Relaxed structures from a DFT study of these cases:
- a 2-atom Bi cluster on hydroxylated α-Al2O3(0001), with 15.3 bridging OH per nm²
- a single Bi adatom on hydroxylated α-Al2O3(0001), with 15.3 bridging OH per nm²
- a 3-atom Bi cluster on hydroxylated α-Al2O3(0001), with 15.3 bridging OH per nm²
- a 4-atom Bi cluster on hydroxylated α-Al2O3(0001), with 15.3 bridging OH per nm²
- a 5-atom Bi cluster on hydroxylated α-Al2O3(0001), with 15.3 bridging OH per nm²
- a 6-atom Bi cluster on hydroxylated α-Al2O3(0001), with 15.3 bridging OH per nm²

They can include metastable forms and reference structures, such as a clean host or a free molecule. Learned potentials proposed many of the starting structures, and made any amorphous part.

A slab (Al49BiH21O84, net moment 3 μB), relaxed in r2SCAN+rVV10 with the first 35 atoms held:
155
Lattice="12.5758 0 0 -6.2879 10.891 0 0 0 26" pbc="T T F"
Al 0.001 0 2
Al 8.085 1.556 2
Al 3.594 3.112 2
Al -0.897 4.668 2
Al 7.187 6.224 2
Al 2.696 7.78 2
Al -1.796 9.336 2
O 11.002 0.59 2.137
O 1.299 1.069 2.137
O 3.871 1.453 2.137
O 6.511 2.146 2.137
O 9.383 2.625 2.137
O -0.621 3.009 2.137
O 2.019 3.702 2.137
O 4.892 4.181 2.137
O 7.464 4.565 2.137
O -2.472 5.258 2.137
O 0.401 5.737 2.137
O 2.972 6.121 2.137
O 5.612 6.814 2.137
O -4.091 7.293 2.137
O -1.519 7.677 2.137
O 1.121 8.369 2.137
O 3.994 8.848 2.137
O 6.565 9.233 2.137
O -3.37 9.925 2.137
O -0.498 10.404 2.137
O 2.074 10.788 2.137
Al 5.39 1.038 3.002
Al 0.899 2.594 3.002
Al 8.984 4.149 3.002
Al 4.492 5.705 3.002
Al 0.001 7.261 3.002
Al -4.49 8.817 3.002
Al 3.594 10.373 3.002
Al 2.695 0.519 3.278
Al 10.78 2.075 3.278
Al 6.289 3.631 3.278
Al 1.797 5.187 3.278
Al -2.694 6.742 3.278
Al 5.39 8.298 3.279
Al 0.899 9.854 3.278
O 4.275 0.065 4.279
O 6.789 0.56 4.277
O 9.597 0.933 4.278
O -0.216 1.621 4.279
O 2.298 2.116 4.277
O 5.106 2.489 4.278
O 7.869 3.176 4.28
O 10.382 3.671 4.277
O 0.614 4.045 4.278
O 3.377 4.733 4.279
O 5.891 5.227 4.278
O 8.698 5.601 4.278
O -1.114 6.288 4.28
O 1.4 6.783 4.277
O 4.208 7.156 4.278
O 6.971 7.844 4.28
O -3.093 8.339 4.277
O -0.283 8.712 4.278
O 2.479 9.4 4.28
O 4.992 9.895 4.277
O -4.775 10.268 4.278
Al -1.795 9.333 5.149
Al 8.085 1.554 5.153
Al 3.594 3.111 5.152
Al -0.897 4.666 5.152
Al 7.187 6.222 5.153
Al 2.696 7.778 5.152
Al -6.287 10.89 5.152
Al 5.388 1.038 5.609
Al 0.896 2.595 5.609
Al 8.98 4.15 5.61
Al 4.489 5.706 5.61
Al -0.001 7.261 5.609
Al -4.494 8.817 5.609
Al 3.591 10.373 5.609
O 8.361 0.121 6.465
O 11.185 0.476 6.47
O 1.11 0.966 6.465
O 3.87 1.677 6.464
O 6.693 2.032 6.47
O 9.195 2.521 6.467
O -0.621 3.233 6.465
O 2.202 3.588 6.469
O 4.705 4.077 6.467
O 7.464 4.789 6.466
O -2.29 5.144 6.469
O 0.213 5.632 6.467
O 2.972 6.344 6.465
O 5.795 6.7 6.47
O 8.298 7.189 6.467
O -1.519 7.899 6.463
O 1.304 8.256 6.468
O 3.806 8.745 6.467
O 6.566 9.457 6.465
O -3.188 9.812 6.47
O -0.684 10.299 6.464
Al 2.693 0.519 7.384
Al 10.78 2.073 7.388
Al 6.289 3.629 7.389
Al 1.798 5.185 7.389
Al -2.694 6.74 7.388
Al 5.391 8.297 7.389
Al 0.902 9.852 7.388
Al 12.554 0.019 7.722
Al 8.063 1.576 7.723
Al 3.571 3.133 7.722
Al -0.92 4.688 7.723
Al 7.164 6.244 7.723
Al 2.673 7.799 7.722
Al -1.815 9.351 7.715
O 6.936 0.443 8.609
H 4.834 0.611 8.622
O 9.604 1.099 8.568
O -0.422 1.542 8.628
O 2.445 1.999 8.606
H 0.331 2.156 8.649
O 5.112 2.653 8.568
O 7.661 3.097 8.628
O -2.044 3.553 8.61
O 0.621 4.211 8.568
O 3.171 4.654 8.628
O 6.04 5.109 8.61
O 8.706 5.769 8.57
O -1.321 6.211 8.627
O 1.549 6.666 8.611
H -0.566 6.823 8.649
O 4.214 7.324 8.569
O 6.764 7.766 8.629
O -2.939 8.226 8.613
O -0.276 8.878 8.565
O 2.272 9.321 8.628
O 5.143 9.777 8.611
O -4.766 10.439 8.571
O -2.207 10.884 8.612
H 8.415 3.712 8.652
H 3.924 5.268 8.652
H 7.518 8.379 8.653
H 3.025 9.936 8.652
H 7.328 0.158 9.439
H 2.826 1.729 9.446
H -1.644 3.268 9.436
H 6.435 4.825 9.438
H 1.947 6.382 9.437
H -2.536 7.935 9.436
H 5.545 9.492 9.436
H 9.768 1.363 9.473
H 5.277 2.911 9.475
H 0.784 4.476 9.473
H 8.868 6.035 9.474
H 4.376 7.594 9.473
H -0.108 9.129 9.474
H -4.619 10.717 9.476
Bi -2.154 10.578 11.749

A slab (Al49BiH21O84, net moment 1 μB), relaxed in r2SCAN+rVV10 with the first 35 atoms held:
155
Lattice="12.5758 0 0 -6.2879 10.891 0 0 0 26" pbc="T T F"
Al 0.001 0 2
Al 8.085 1.556 2
Al 3.594 3.112 2
Al -0.897 4.668 2
Al 7.187 6.224 2
Al 2.696 7.78 2
Al -1.796 9.336 2
O 11.002 0.59 2.137
O 1.299 1.069 2.137
O 3.871 1.453 2.137
O 6.511 2.146 2.137
O 9.383 2.625 2.137
O -0.621 3.009 2.137
O 2.019 3.702 2.137
O 4.892 4.181 2.137
O 7.464 4.565 2.137
O -2.472 5.258 2.137
O 0.401 5.737 2.137
O 2.972 6.121 2.137
O 5.612 6.814 2.137
O -4.091 7.293 2.137
O -1.519 7.677 2.137
O 1.121 8.369 2.137
O 3.994 8.848 2.137
O 6.565 9.233 2.137
O -3.37 9.925 2.137
O -0.498 10.404 2.137
O 2.074 10.788 2.137
Al 5.39 1.038 3.002
Al 0.899 2.594 3.002
Al 8.984 4.149 3.002
Al 4.492 5.705 3.002
Al 0.001 7.261 3.002
Al -4.49 8.817 3.002
Al 3.594 10.373 3.002
Al 2.695 0.519 3.282
Al 10.782 2.075 3.28
Al 6.287 3.632 3.28
Al 1.797 5.187 3.281
Al -2.694 6.743 3.282
Al 5.391 8.299 3.281
Al 0.898 9.853 3.281
O 4.277 0.066 4.282
O 6.789 0.563 4.281
O 9.599 0.933 4.277
O -0.216 1.621 4.28
O 2.298 2.114 4.277
O 5.109 2.488 4.282
O 7.868 3.177 4.28
O 10.38 3.67 4.279
O 0.613 4.044 4.278
O 3.375 4.734 4.277
O 5.892 5.226 4.278
O 8.697 5.598 4.281
O -1.115 6.288 4.28
O 1.398 6.783 4.278
O 4.207 7.156 4.278
O 6.971 7.845 4.279
O -3.092 8.338 4.279
O -0.283 8.713 4.279
O 2.479 9.4 4.279
O 4.993 9.894 4.278
O -4.773 10.267 4.279
Al 8.089 1.556 5.137
Al 3.59 3.111 5.149
Al -0.896 4.666 5.153
Al 7.186 6.225 5.154
Al 2.694 7.778 5.152
Al -1.795 9.334 5.154
Al -6.284 10.889 5.153
Al 5.387 1.04 5.616
Al 0.894 2.592 5.614
Al 8.984 4.151 5.607
Al 4.486 5.712 5.608
Al -0.003 7.26 5.613
Al -4.492 8.816 5.615
Al 3.597 10.368 5.61
O 4.695 4.076 6.45
O 8.356 0.114 6.451
O 11.187 0.477 6.466
O 1.115 0.963 6.465
O 3.871 1.677 6.466
O 6.701 2.044 6.487
O 9.194 2.518 6.469
O -0.626 3.231 6.465
O 2.201 3.587 6.466
O 7.463 4.774 6.473
O -2.288 5.146 6.465
O 0.214 5.63 6.465
O 2.968 6.344 6.461
O 5.8 6.701 6.461
O 8.3 7.182 6.467
O -1.519 7.901 6.465
O 1.304 8.256 6.467
O 3.808 8.741 6.464
O 6.565 9.454 6.463
O -3.184 9.813 6.47
O -0.681 10.303 6.47
Al 2.697 0.517 7.394
Al 10.791 2.068 7.401
Al 6.255 3.646 7.367
Al 1.797 5.183 7.39
Al -2.69 6.74 7.393
Al 5.393 8.295 7.391
Al 0.896 9.844 7.39
Al 12.557 0.019 7.726
Al 8.086 1.534 7.688
Al 3.57 3.128 7.723
Al -0.918 4.685 7.726
Al 7.167 6.242 7.732
Al 2.675 7.797 7.724
Al -1.819 9.355 7.728
H 8.525 3.721 8.547
O 6.955 0.458 8.619
O 9.611 1.095 8.559
O -0.42 1.542 8.622
O 2.453 1.998 8.613
O 5.128 2.677 8.569
O 7.754 3.112 8.647
O 10.507 3.561 8.587
O 0.62 4.208 8.565
O 3.17 4.653 8.618
O 6.032 5.105 8.571
H 3.921 5.271 8.639
O 8.71 5.758 8.565
O -1.32 6.206 8.627
O 1.546 6.666 8.606
O 4.215 7.322 8.567
O 6.762 7.761 8.628
O -2.945 8.22 8.607
O -0.276 8.888 8.572
O 2.271 9.322 8.621
O 5.139 9.778 8.602
O -4.767 10.434 8.57
O -2.218 10.876 8.63
H 4.821 0.601 8.668
H 0.328 2.163 8.656
H -0.565 6.817 8.656
H 7.513 8.378 8.659
H 3.026 9.934 8.653
H 7.358 0.165 9.443
H 1.923 6.387 9.443
H -2.576 7.942 9.449
H 5.502 9.512 9.45
H 9.706 1.328 9.49
H 2.835 1.726 9.451
H 5.245 2.962 9.487
H -1.8 3.306 9.474
H 0.788 4.435 9.479
H 6.223 4.888 9.497
H 8.86 5.976 9.485
H 4.385 7.562 9.477
H -0.107 9.135 9.481
H -4.603 10.686 9.478
Bi 7.612 2.985 10.944

A slab (Al49BiH21O84, net moment 3 μB), relaxed in r2SCAN+rVV10 with the first 35 atoms held:
155
Lattice="12.5758 0 0 -6.2879 10.891 0 0 0 26" pbc="T T F"
Al 0.001 0 2
Al 8.085 1.556 2
Al 3.594 3.112 2
Al -0.897 4.668 2
Al 7.187 6.224 2
Al 2.696 7.78 2
Al -1.796 9.336 2
O 11.002 0.59 2.137
O 1.299 1.069 2.137
O 3.871 1.453 2.137
O 6.511 2.146 2.137
O 9.383 2.625 2.137
O -0.621 3.009 2.137
O 2.019 3.702 2.137
O 4.892 4.181 2.137
O 7.464 4.565 2.137
O -2.472 5.258 2.137
O 0.401 5.737 2.137
O 2.972 6.121 2.137
O 5.612 6.814 2.137
O -4.091 7.293 2.137
O -1.519 7.677 2.137
O 1.121 8.369 2.137
O 3.994 8.848 2.137
O 6.565 9.233 2.137
O -3.37 9.925 2.137
O -0.498 10.404 2.137
O 2.074 10.788 2.137
Al 5.39 1.038 3.002
Al 0.899 2.594 3.002
Al 8.984 4.149 3.002
Al 4.492 5.705 3.002
Al 0.001 7.261 3.002
Al -4.49 8.817 3.002
Al 3.594 10.373 3.002
Al 2.695 0.519 3.279
Al 10.78 2.075 3.279
Al 6.289 3.631 3.279
Al 1.797 5.186 3.279
Al -2.694 6.743 3.279
Al 5.391 8.298 3.279
Al 0.899 9.854 3.278
O 4.275 0.065 4.28
O 6.788 0.56 4.278
O 9.597 0.932 4.278
O -0.216 1.621 4.28
O 2.297 2.116 4.277
O 5.106 2.489 4.278
O 7.869 3.177 4.28
O 10.382 3.671 4.278
O 0.614 4.045 4.278
O 3.377 4.733 4.28
O 5.891 5.227 4.277
O 8.699 5.6 4.278
O -1.114 6.289 4.28
O 1.399 6.783 4.278
O 4.208 7.156 4.278
O 6.97 7.845 4.28
O -3.092 8.339 4.277
O -0.283 8.712 4.279
O 2.479 9.4 4.28
O 4.992 9.895 4.278
O -4.775 10.268 4.278
Al 2.696 7.778 5.149
Al 8.086 1.555 5.151
Al 3.595 3.11 5.152
Al -0.897 4.666 5.152
Al 7.188 6.221 5.151
Al -1.796 9.334 5.151
Al -6.287 10.89 5.152
Al 5.387 1.039 5.61
Al 0.896 2.594 5.61
Al 8.98 4.15 5.61
Al 4.489 5.705 5.61
Al -0.003 7.261 5.61
Al -4.494 8.817 5.611
Al 3.591 10.373 5.609
O 8.36 0.12 6.463
O 11.185 0.477 6.468
O 1.111 0.964 6.466
O 3.869 1.677 6.463
O 6.694 2.034 6.467
O 9.196 2.52 6.466
O -0.622 3.233 6.464
O 2.202 3.589 6.468
O 4.705 4.076 6.465
O 7.462 4.788 6.463
O -2.289 5.145 6.468
O 0.214 5.632 6.466
O 2.97 6.343 6.461
O 5.796 6.7 6.467
O 8.298 7.188 6.466
O -1.52 7.9 6.464
O 1.304 8.257 6.469
O 3.808 8.742 6.464
O 6.564 9.456 6.464
O -3.187 9.812 6.468
O -0.686 10.3 6.464
Al 2.696 0.517 7.388
Al 10.781 2.073 7.389
Al 6.288 3.629 7.388
Al 1.797 5.184 7.388
Al -2.694 6.741 7.389
Al 5.393 8.296 7.388
Al 0.896 9.855 7.384
Al 12.554 0.019 7.722
Al 8.062 1.577 7.722
Al 3.57 3.131 7.722
Al -0.921 4.687 7.723
Al 7.165 6.243 7.721
Al 2.676 7.794 7.715
Al -1.819 9.355 7.721
O 6.936 0.443 8.606
H 4.821 0.601 8.649
O 9.603 1.097 8.569
O -0.423 1.54 8.628
O 2.446 1.998 8.61
O 5.111 2.656 8.569
O 7.661 3.097 8.628
O -2.045 3.553 8.61
O 0.621 4.213 8.57
O 3.17 4.653 8.627
O 6.04 5.11 8.61
H 3.925 5.266 8.649
O 8.705 5.768 8.569
O -1.321 6.209 8.629
O 1.552 6.669 8.613
O 4.215 7.321 8.565
O 6.763 7.764 8.628
O -2.941 8.222 8.611
O -0.275 8.883 8.571
O 2.285 9.328 8.613
O 5.139 9.778 8.609
H 3.038 9.945 8.624
O -4.769 10.433 8.568
O -2.219 10.876 8.627
H 0.33 2.154 8.652
H 8.415 3.712 8.652
H -0.567 6.823 8.655
H 7.515 8.38 8.652
H 7.316 0.173 9.446
H 2.843 1.713 9.436
H -1.65 3.27 9.438
H 6.437 4.826 9.436
H 1.955 6.378 9.435
H -2.541 7.937 9.437
H 5.527 9.495 9.44
H 9.767 1.357 9.475
H 5.275 2.921 9.473
H 0.784 4.478 9.475
H 8.867 6.035 9.474
H 4.384 7.569 9.475
H -0.13 9.161 9.476
H -4.604 10.694 9.474
Bi 2.273 8.981 11.753

A slab (Al49BiH21O84, net moment 1 μB), relaxed in PBEsol with the first 35 atoms held:
155
Lattice="12.5758 0 0 -6.2879 10.891 0 0 0 26" pbc="T T F"
Al 0.001 0 2
Al 8.085 1.556 2
Al 3.594 3.112 2
Al -0.897 4.668 2
Al 7.187 6.224 2
Al 2.696 7.78 2
Al -1.796 9.336 2
O 11.002 0.59 2.137
O 1.299 1.069 2.137
O 3.871 1.453 2.137
O 6.511 2.146 2.137
O 9.383 2.625 2.137
O -0.621 3.009 2.137
O 2.019 3.702 2.137
O 4.892 4.181 2.137
O 7.464 4.565 2.137
O -2.472 5.258 2.137
O 0.401 5.737 2.137
O 2.972 6.121 2.137
O 5.612 6.814 2.137
O -4.091 7.293 2.137
O -1.519 7.677 2.137
O 1.121 8.369 2.137
O 3.994 8.848 2.137
O 6.565 9.233 2.137
O -3.37 9.925 2.137
O -0.498 10.404 2.137
O 2.074 10.788 2.137
Al 5.39 1.038 3.002
Al 0.899 2.594 3.002
Al 8.984 4.149 3.002
Al 4.492 5.705 3.002
Al 0.001 7.261 3.002
Al -4.49 8.817 3.002
Al 3.594 10.373 3.002
Al 2.695 0.519 3.294
Al 10.782 2.075 3.292
Al 6.287 3.632 3.291
Al 1.797 5.187 3.293
Al -2.694 6.743 3.294
Al 5.391 8.299 3.293
Al 0.898 9.853 3.292
O 4.275 0.068 4.292
O 6.787 0.56 4.29
O 9.601 0.933 4.286
O -0.218 1.623 4.291
O 2.295 2.112 4.286
O 5.111 2.489 4.292
O 7.866 3.179 4.289
O 10.379 3.668 4.288
O 0.615 4.044 4.288
O 3.374 4.735 4.287
O 5.89 5.224 4.288
O 8.699 5.599 4.29
O -1.116 6.291 4.29
O 1.396 6.781 4.287
O 4.209 7.157 4.287
O 6.97 7.847 4.289
O -3.093 8.336 4.289
O -0.281 8.713 4.289
O 2.478 9.402 4.289
O 4.991 9.893 4.288
O -4.771 10.267 4.288
Al 8.089 1.556 5.147
Al 3.589 3.111 5.163
Al -0.897 4.666 5.166
Al 7.185 6.225 5.168
Al 2.694 7.778 5.165
Al -1.795 9.334 5.168
Al -6.284 10.889 5.167
Al 5.386 1.04 5.628
Al 0.892 2.593 5.627
Al 8.982 4.151 5.62
Al 4.485 5.712 5.62
Al -0.004 7.26 5.625
Al -4.493 8.816 5.627
Al 3.597 10.367 5.622
O 8.353 0.113 6.467
O 11.184 0.477 6.487
O 1.114 0.963 6.484
O 3.869 1.679 6.484
O 6.702 2.045 6.504
O 9.194 2.516 6.485
O -0.629 3.233 6.483
O 2.2 3.586 6.486
O 4.693 4.075 6.469
O 7.461 4.775 6.491
O -2.289 5.147 6.483
O 0.213 5.629 6.483
O 2.967 6.346 6.479
O 5.799 6.701 6.48
O 8.298 7.181 6.486
O -1.52 7.903 6.484
O 1.303 8.255 6.487
O 3.807 8.74 6.482
O 6.564 9.457 6.481
O -3.185 9.813 6.489
O -0.682 10.303 6.489
Al 2.696 0.518 7.415
Al 10.789 2.068 7.425
Al 6.252 3.648 7.388
Al 1.796 5.183 7.41
Al -2.691 6.742 7.413
Al 5.393 8.296 7.412
Al 0.895 9.842 7.413
Al 8.085 1.531 7.708
Al 12.553 0.023 7.754
Al 3.568 3.13 7.754
Al -0.92 4.688 7.752
Al 7.163 6.243 7.761
Al 2.672 7.798 7.751
Al -1.822 9.357 7.756
O 9.609 1.083 8.594
O 5.133 2.663 8.6
O 10.488 3.565 8.617
H 8.556 3.737 8.573
O 0.621 4.191 8.594
O 6.018 5.104 8.604
O 8.712 5.744 8.592
O 1.539 6.662 8.642
O 4.216 7.307 8.595
O -2.951 8.216 8.644
O -0.275 8.874 8.603
O 5.132 9.774 8.638
O -4.766 10.42 8.599
O 6.947 0.459 8.655
H 4.836 0.621 8.684
O -0.418 1.555 8.654
O 2.448 1.994 8.651
H 0.339 2.187 8.676
O 7.766 3.123 8.666
O 3.173 4.664 8.65
H 3.939 5.288 8.656
O -1.316 6.216 8.66
H -0.546 6.834 8.677
O 6.765 7.771 8.661
H 7.53 8.396 8.68
O 2.274 9.331 8.652
H 3.042 9.953 8.674
O -2.215 10.887 8.662
H 7.396 0.151 9.464
H 9.67 1.358 9.53
H 2.887 1.684 9.461
H 5.274 2.965 9.525
H -1.794 3.285 9.499
H 0.789 4.458 9.507
H 6.234 4.854 9.533
H 8.858 5.988 9.517
H 1.973 6.345 9.451
H 4.387 7.587 9.505
H -2.525 7.898 9.457
H -0.107 9.166 9.51
H 5.551 9.472 9.46
H -4.602 10.713 9.506
Bi 7.579 2.964 10.933

A slab (Al49BiH21O84, net moment 1 μB), relaxed in rev-vdW-DF2 with the first 35 atoms held:
155
Lattice="12.5758 0 0 -6.2879 10.891 0 0 0 26" pbc="T T F"
Al 0.001 0 2
Al 8.085 1.556 2
Al 3.594 3.112 2
Al -0.897 4.668 2
Al 7.187 6.224 2
Al 2.696 7.78 2
Al -1.796 9.336 2
O 11.002 0.59 2.137
O 1.299 1.069 2.137
O 3.871 1.453 2.137
O 6.511 2.146 2.137
O 9.383 2.625 2.137
O -0.621 3.009 2.137
O 2.019 3.702 2.137
O 4.892 4.181 2.137
O 7.464 4.565 2.137
O -2.472 5.258 2.137
O 0.401 5.737 2.137
O 2.972 6.121 2.137
O 5.612 6.814 2.137
O -4.091 7.293 2.137
O -1.519 7.677 2.137
O 1.121 8.369 2.137
O 3.994 8.848 2.137
O 6.565 9.233 2.137
O -3.37 9.925 2.137
O -0.498 10.404 2.137
O 2.074 10.788 2.137
Al 5.39 1.038 3.002
Al 0.899 2.594 3.002
Al 8.984 4.149 3.002
Al 4.492 5.705 3.002
Al 0.001 7.261 3.002
Al -4.49 8.817 3.002
Al 3.594 10.373 3.002
Al 2.695 0.519 3.302
Al 10.782 2.075 3.3
Al 6.287 3.632 3.299
Al 1.797 5.187 3.3
Al -2.694 6.743 3.302
Al 5.391 8.299 3.301
Al 0.898 9.853 3.301
O 4.275 0.067 4.302
O 6.788 0.56 4.3
O 9.601 0.934 4.296
O -0.218 1.621 4.3
O 2.298 2.112 4.296
O 5.11 2.49 4.302
O 7.865 3.178 4.3
O 10.38 3.667 4.298
O 0.615 4.045 4.298
O 3.373 4.734 4.296
O 5.892 5.224 4.297
O 8.699 5.599 4.301
O -1.117 6.289 4.3
O 1.398 6.781 4.297
O 4.209 7.157 4.297
O 6.969 7.846 4.299
O -3.092 8.335 4.299
O -0.282 8.714 4.299
O 2.477 9.401 4.299
O 4.993 9.892 4.297
O -4.772 10.268 4.298
Al 8.089 1.556 5.164
Al 3.59 3.111 5.177
Al -0.896 4.666 5.181
Al 7.186 6.225 5.182
Al 2.694 7.778 5.18
Al -1.795 9.334 5.182
Al -6.284 10.889 5.181
Al 5.387 1.039 5.644
Al 0.893 2.592 5.643
Al 8.984 4.151 5.636
Al 4.485 5.712 5.636
Al -0.003 7.259 5.641
Al -4.492 8.815 5.644
Al 3.597 10.368 5.638
O 8.354 0.112 6.49
O 11.185 0.478 6.505
O 1.117 0.962 6.505
O 3.869 1.676 6.505
O 6.7 2.045 6.527
O 9.196 2.517 6.508
O -0.627 3.23 6.504
O 2.2 3.588 6.505
O 4.696 4.076 6.489
O 7.462 4.772 6.513
O -2.289 5.148 6.505
O 0.216 5.629 6.505
O 2.967 6.343 6.5
O 5.799 6.702 6.5
O 8.301 7.181 6.507
O -1.52 7.901 6.505
O 1.303 8.257 6.507
O 3.81 8.74 6.504
O 6.564 9.453 6.503
O -3.185 9.814 6.509
O -0.679 10.302 6.509
Al 2.698 0.517 7.442
Al 10.791 2.068 7.45
Al 6.254 3.646 7.416
Al 1.798 5.183 7.438
Al -2.689 6.741 7.441
Al 5.394 8.295 7.439
Al 0.897 9.843 7.439
Al 8.086 1.534 7.739
Al 12.556 0.02 7.78
Al 3.569 3.129 7.777
Al -0.918 4.686 7.779
Al 7.166 6.242 7.785
Al 2.674 7.798 7.777
Al -1.82 9.356 7.782
O 9.613 1.082 8.618
O 5.13 2.662 8.628
O 10.496 3.564 8.648
H 8.543 3.734 8.616
O 0.623 4.193 8.624
O 6.021 5.106 8.633
O 8.712 5.744 8.624
O 4.217 7.307 8.625
O -0.274 8.874 8.632
O -4.765 10.42 8.629
O 6.943 0.461 8.68
H 4.835 0.615 8.729
O -0.414 1.548 8.686
O 2.442 2 8.675
H 0.342 2.176 8.719
O 7.761 3.117 8.708
O 3.175 4.659 8.681
H 3.936 5.284 8.7
O -1.314 6.212 8.69
O 1.534 6.668 8.667
H -0.549 6.83 8.719
O 6.767 7.767 8.692
O -2.956 8.221 8.669
H 7.528 8.39 8.722
O 2.277 9.328 8.684
O 5.127 9.779 8.663
H 3.042 9.947 8.715
O -2.213 10.883 8.693
H 7.356 0.164 9.51
H 2.837 1.719 9.516
H -1.799 3.302 9.541
H 0.79 4.432 9.546
H 1.924 6.38 9.508
H 4.387 7.558 9.544
H -2.574 7.934 9.513
H -0.106 9.135 9.548
H 5.502 9.506 9.515
H -4.601 10.683 9.545
H 9.702 1.327 9.558
H 5.25 2.954 9.556
H 6.228 4.881 9.566
H 8.861 5.973 9.553
Bi 7.599 2.979 11.021

A slab (Al49Bi2H21O84), relaxed in r2SCAN+rVV10 with the first 35 atoms held:
156
Lattice="12.5758 0 0 -6.2879 10.891 0 0 0 26" pbc="T T F"
Al 0.001 0 2
Al 8.085 1.556 2
Al 3.594 3.112 2
Al -0.897 4.668 2
Al 7.187 6.224 2
Al 2.696 7.78 2
Al -1.796 9.336 2
O 11.002 0.59 2.137
O 1.299 1.069 2.137
O 3.871 1.453 2.137
O 6.511 2.146 2.137
O 9.383 2.625 2.137
O -0.621 3.009 2.137
O 2.019 3.702 2.137
O 4.892 4.181 2.137
O 7.464 4.565 2.137
O -2.472 5.258 2.137
O 0.401 5.737 2.137
O 2.972 6.121 2.137
O 5.612 6.814 2.137
O -4.091 7.293 2.137
O -1.519 7.677 2.137
O 1.121 8.369 2.137
O 3.994 8.848 2.137
O 6.565 9.233 2.137
O -3.37 9.925 2.137
O -0.498 10.404 2.137
O 2.074 10.788 2.137
Al 5.39 1.038 3.002
Al 0.899 2.594 3.002
Al 8.984 4.149 3.002
Al 4.492 5.705 3.002
Al 0.001 7.261 3.002
Al -4.49 8.817 3.002
Al 3.594 10.373 3.002
Al 2.695 0.519 3.28
Al 10.78 2.075 3.281
Al 6.289 3.631 3.28
Al 1.797 5.187 3.28
Al -2.694 6.742 3.281
Al 5.391 8.299 3.28
Al 0.898 9.855 3.28
O 4.275 0.066 4.278
O 6.789 0.559 4.276
O 9.597 0.932 4.279
O -0.217 1.621 4.281
O 2.296 2.116 4.278
O 5.105 2.489 4.277
O 7.87 3.177 4.279
O 10.382 3.671 4.278
O 0.614 4.045 4.279
O 3.377 4.734 4.28
O 5.891 5.227 4.277
O 8.7 5.6 4.279
O -1.113 6.289 4.281
O 1.399 6.784 4.28
O 4.208 7.157 4.279
O 6.971 7.844 4.28
O -3.093 8.338 4.277
O -0.282 8.711 4.28
O 2.479 9.4 4.281
O 4.991 9.894 4.279
O -4.776 10.268 4.278
Al 2.697 7.778 5.147
Al 8.084 1.556 5.151
Al 3.594 3.11 5.151
Al -0.897 4.667 5.153
Al 7.189 6.221 5.151
Al -1.796 9.334 5.15
Al -6.286 10.89 5.152
Al 5.386 1.04 5.61
Al 0.895 2.594 5.612
Al 8.982 4.149 5.612
Al 4.492 5.704 5.609
Al -0.003 7.263 5.613
Al -4.493 8.817 5.611
Al 3.591 10.375 5.609
O 8.359 0.115 6.465
O 11.185 0.476 6.47
O 1.112 0.964 6.465
O 3.867 1.677 6.461
O 6.696 2.038 6.458
O 9.198 2.517 6.466
O -0.622 3.233 6.465
O 2.202 3.59 6.468
O 4.704 4.076 6.465
O 7.462 4.788 6.463
O -2.287 5.145 6.469
O 0.215 5.634 6.468
O 2.969 6.344 6.46
O 5.798 6.701 6.465
O 8.299 7.187 6.466
O -1.522 7.899 6.463
O 1.307 8.259 6.479
O 3.807 8.744 6.469
O 6.564 9.456 6.462
O -3.188 9.812 6.466
O -0.69 10.297 6.456
Al 2.696 0.517 7.387
Al 10.781 2.073 7.392
Al 6.289 3.628 7.387
Al 1.797 5.183 7.385
Al -2.693 6.74 7.391
Al 5.398 8.297 7.384
Al 0.883 9.859 7.386
Al 12.555 0.021 7.723
Al 8.062 1.576 7.721
Al 3.57 3.13 7.723
Al -0.921 4.687 7.725
Al 7.166 6.241 7.722
Al 2.684 7.788 7.71
Al -1.821 9.353 7.721
O 6.921 0.448 8.569
H 4.823 0.598 8.644
O 9.602 1.091 8.567
O -0.423 1.541 8.628
O 2.446 1.997 8.61
O 5.112 2.657 8.566
O 7.66 3.095 8.627
O -2.046 3.552 8.609
O 0.623 4.219 8.57
O 3.171 4.655 8.625
O 6.039 5.11 8.609
H 3.932 5.261 8.643
O 8.706 5.766 8.568
O -1.322 6.208 8.629
O 1.565 6.674 8.625
O 4.223 7.318 8.558
O 6.765 7.764 8.627
O -2.942 8.221 8.611
O -0.276 8.889 8.573
O 2.304 9.332 8.63
O 5.141 9.776 8.611
H 3.045 9.969 8.597
O -4.769 10.433 8.568
O -2.22 10.876 8.622
H 0.331 2.155 8.655
H 8.414 3.71 8.654
H -0.574 6.828 8.665
H 7.52 8.377 8.653
H 2.843 1.712 9.437
H -1.663 3.269 9.443
H 6.432 4.823 9.436
H 1.984 6.347 9.426
H -2.549 7.945 9.442
H 5.538 9.487 9.436
H 7.158 0.238 9.48
H 9.748 1.336 9.481
H 5.281 2.901 9.475
H 0.78 4.477 9.478
H 8.873 6.023 9.474
H 4.414 7.533 9.471
H -0.16 9.177 9.485
H -4.601 10.692 9.474
Bi 2.291 9.052 11.337
Bi 0.325 10.541 12.308
